At the r2SCAN+rVV10 level, triclinic C9H11NOS in P-1, triclinic shows a main component Vzz of the EFG tensor at O of -15.6 ×10²¹ V/m², an oxygen electric field gradient (EFG) asymmetry parameter of 0.18, an O NQCC (absolute value) of 9.64 MHz, a highest-frequency O NQR line of 2.87 MHz, a main component Vzz of the EFG tensor at N of -7.65 ×10²¹ V/m² and a nitrogen electric field gradient (EFG) asymmetry parameter of 0.44. At the r2SCAN+rVV10 level, tetragonal AuGaSe2 in I-42m, tetragonal shows a formation energy of -0.4 eV/atom. According to r2SCAN+rVV10 shifted to the HSE06 gap, CsRbGeOSe2 in P-1 has a principal refractive index at 589 nm (33° from a) of 1.84, a refractive index at 589 nm at 42° to the c axis of 1.93 and an index of refraction at 589 nm along a principal axis tilted 36° from b of 2.17. At the r2SCAN meta-GGA level, orthorhombic SrSO4 in Cmcm, orthorhombic shows an average electron effective mass of 0.51 m0. According to r2SCAN meta-GGA, rhombohedral RbBa3SbO6 in R-3c, rhombohedral has an occupation n_4p per Rb atom of 5.9, a mean energy of the filled rubidium 4p states measured from the valence band edge of -9.44 eV, an occupation n_5p per Ba atom of 5.9, a mean energy of the filled barium 5p states measured from the valence band edge of -10.80 eV, an occupation n_5s per Sb atom of 0.8 and a mean energy of the filled antimony 5s states measured from the valence band edge of -6.85 eV. At the r2SCAN meta-GGA level, triclinic Ag5O2(PO4)2 in P-1, triclinic shows a mean Ag Bader volume of 16.5 Å^3, a mean P Bader volume of 2.9 Å^3 and a mean O Bader volume of 14.1 Å^3. At the r2SCAN meta-GGA level, orthorhombic Ag4AuGa in Amm2, orthorhombic shows an occupation n_4d per Ag atom of 9.8, a band center ε_4d − EF of occupied Ag states of -4.95 eV, an occupation n_5d per Au atom of 9.8, a band center ε_5d − EF of occupied Au states of -4.37 eV, an occupation n_4s per Ga atom of 1.4 and a band center ε_4s − EF of occupied Ga states of -6.33 eV. According to r2SCAN meta-GGA, tetragonal TaNi2Pd in I4/mmm, tetragonal has a L* value of 79, a CIELAB a* (+ red, − green) of 2, a CIE b* of -2 and a C* of 3. According to r2SCAN meta-GGA, cubic Li3PaTi4O12 in Im-3, cubic has an energy above the ground-state hull of 67 meV per atom, an E_coh per atom of 6.35 eV/atom, a density ρ of 5.20 g/cc and a heat of formation with spin-orbit effects included of -3.154 eV/atom. According to r2SCAN+rVV10 shifted to the HSE06 gap, LaSCl in P21/c has a threshold energy for direct absorption of 1 per micrometer of 4.02 eV, a calculated absorption onset relative to the band gap of 0.09 eV, a threshold energy for direct absorption of 10 per micrometer of 4.06 eV, a 589 nm absorption coefficient due to k-conserving transitions of 0.00 per μm and a theoretical maximum power conversion efficiency of a 0.5 μm thick solar cell from direct absorption of 0.0 %. At the r2SCAN meta-GGA level, trigonal BaLaCu2Si2 in P-3m1, trigonal shows a formation energy of -0.5 eV/atom. At the r2SCAN meta-GGA level, hexagonal Zr4In3 in P6/mmm, hexagonal shows a first-neighbor distance r(Zr–Zr) of 2.57 angstrom, a first-neighbor distance r(In–In) of 2.86 angstrom and a first-neighbor distance r(Zr–In) of 3.20 angstrom. At the r2SCAN+rVV10 level, hexagonal CeOBr2 in P6_3/mmc, hexagonal shows an avg. Bader charge (Ce) of 2.22 e, an avg. Bader charge (O) of -1.14 e and an avg. Bader charge (Br) of -0.54 e. At the r2SCAN+rVV10 level, TlSbSe2 in P21/m shows a density of states effective mass for electrons of 0.34 m0, a Nc at room temperature of 5e+18 cm⁻³, an energy of the next conduction band above the lowest one of 0.45 eV, an effective hole mass of 0.35 m0, a valence band DOS mass of 0.68 m0 and a VB effective density of states at room temperature of 1.4e+19 cm⁻³. At the r2SCAN+rVV10 level, monoclinic Cs3NaAg2As2 in Pm, monoclinic shows a formation energy of -0.4 eV/atom. At the r2SCAN+rVV10 level, Cu2HgI3Cl in Cm shows a main component Vzz of the EFG tensor at Cu of -2.13 ×10²¹ V/m², a copper electric field gradient (EFG) asymmetry parameter of 0.35, a Cu NQCC (absolute value) of 11.3 MHz, a highest-frequency Cu NQR line of 5.77 MHz, a main component Vzz of the EFG tensor at Cl of -8.60 ×10²¹ V/m² and a chlorine electric field gradient (EFG) asymmetry parameter of 0.12. According to r2SCAN meta-GGA, monoclinic Na3CrRh2Se6 in C2/m, monoclinic has an effective electron mass at 6° to the a direction of 0.44 m0, an electron effective mass along b of 0.54 m0 and an effective electron mass at 6° to the ab-plane normal of 0.80 m0. According to r2SCAN meta-GGA, hexagonal Sc4ZnSnN2 in P-6m2, hexagonal has an avg. Bader charge (Sc) of 1.60 e, an avg. Bader charge (Zn) of -1.30 e, an avg. Bader charge (Sn) of -1.11 e and an avg. Bader charge (N) of -2.00 e. According to r2SCAN meta-GGA, monoclinic Ca5Ti2N6 in C2/c, monoclinic has an energy above the ground-state hull of 71 meV per atom, an E_coh per atom of 5.10 eV/atom and a density ρ of 3.04 g/cc. According to r2SCAN meta-GGA, orthorhombic Ca3Ga8 in Immm, orthorhombic has a cell volume per atom of 21 A^3/atom. According to HSE06 hybrid DFT, monoclinic Co6OF11 in Cm, monoclinic has a size of the largest magnetic moment inside any cobalt atomic sphere of 2.87 μ_B and a size of the largest magnetic moment inside any oxygen atomic sphere of 0.36 μ_B. According to r2SCAN+U shifted to the HSE06 gap, monoclinic Sr2DyMoO6 in P2_1/c, monoclinic has a refractive index approximately perpendicular to (001) at a wavelength of 589 nm of 1.39, a RI at 589 nm (along b) of 1.83 and a principal refractive index at 589 nm (4° from a) of 1.92. At the r2SCAN meta-GGA level, Mg12Ag6Al in R-3 shows an avg. Bader charge (Mg) of 1.38 e, an avg. Bader charge (Ag) of -2.17 e and an avg. Bader charge (Al) of -3.53 e. At the r2SCAN meta-GGA level, 14H-SiC in P3m1 shows a modulus of rigidity of 203 GPa, a Young's modulus E of 469 GPa, a Poisson's ratio (μ) of 0.16, a density ρ of 3.22 g/cc, a bulk modulus of 228 GPa and a universal elastic anisotropy (AU) of 0.11. As measured, SiC (6H, P63mc) has a Young's modulus of 450 GPa (approximate value). As measured, SiC (hexagonal, P63mc) has a density of 3.21 g/cm³ (293 K). As measured, SiC (phase not stated) has a shear modulus of 170 GPa (ceramic, sintered plate, average of nine points, ultrasonic pulse-echo) and a Poisson's ratio of 0.19 (ceramic, sintered). As measured, SiC (β (cubic), F-43m) has a bulk modulus of 224 GPa.